an isolated neutral Co–Tc atom pair (lowest electronic state found, spin-unrestricted) was studied in scalar-relativistic r²SCAN, where its excess of α over β electrons at an interatomic distance of 0.25 Å equals 2, its excess of α over β electrons at an interatomic distance of 0.3 Å equals 0.00, its excess of α over β electrons at an interatomic distance of 0.35 Å equals 2, its excess of α over β electrons at an interatomic distance of 0.4 Å equals 2, its excess of α over β electrons at an interatomic distance of 0.45 Å equals 2 and its excess of α over β electrons at an interatomic distance of 0.5 Å equals 2.

Within scalar-relativistic PBE0, an isolated pair of neutral Se and Pb atoms (lowest electronic state found, spin-unrestricted) (remark: unlike r2SCAN's) is found to have an excess of α over β electrons at an interatomic distance of 0.5 Å of 2.